Computed values

substitutional N on the O site near the interface of SiO2 on the polar faces of Al0.25Ga0.75N, Al0.25Ga0.75N(000-1) N-face/amorphous SiO2, interface 2, 2.1 Å into the SiO2, site with 1 Ga + 1 Si nearest neighbours by HSE06 hybrid DFT (remark: one site in one model; this method missed its lab check; includes rebonding) → ET,vert(0→-1) − EV(Al0.25Ga0.75N) 4.44 eV, E_rel (q: 0 → -1, after the vertical transition) 2.25 eV, ET,vert(-1→0) − EV(Al0.25Ga0.75N) 1.05 eV, E_rel (q: -1 → 0, after the vertical transition) 1.15 eV, mass-weighted displacement ΔQ between charge states 0 and -1 14.0 amu^½ Å
clean Pt(111) surface, surface Pt atom (bonded to 9 Pt, and to C of the adsorbate; 0.2 Å above the adsorbate-free surface's top heavy atom; one of 3 alike) beside intact adsorbed Mo(CO)6, surface coverage 0.94 nm⁻² by r²SCAN on r²SCAN+rVV10 geometries (remark: at best metastable, as a reacted form is lower) → net Bader charge of the platinum atom in the ground state -0.03 e, Pt Bader charge (core-hole state, incl. hole charge) 0.03 e
O vacancy near the interface of orthorhombic HfO2(100) on amorphous SiO2, 5.0 Å into the amorphous SiO2 from interface 1, total charge 0, reaction: Si-Si + H2O → Si-OH + H-Si by HSE06 hybrid DFT (remark: one path at one site in one model; may include a change elsewhere in the stack; the products have a lower arrangement; not checked against measurements) → reverse energy barrier 2.41 eV
amorphous In-Ga-Zn oxide (In:Ga:Zn = 1:3:2), O atom (bonded to 1 In, 1 Ga and 2 Zn; 3.59 Å from the defect) at an O vacancy (charge 0; the missing O was bonded to 2 Ga and 2 Zn; nearest metals Zn at 1.5 Å, Ga at 1.5 Å, Zn at 2.3 Å, Ga at 2.3 Å and Ga at 3.5 Å) by HSE06 on r²SCAN geometries (remark: such values missed their lab check; a learned potential made the glass) → ¹⁷O quadrupole coupling C_Q (eQV_zz/h) 4.12 MHz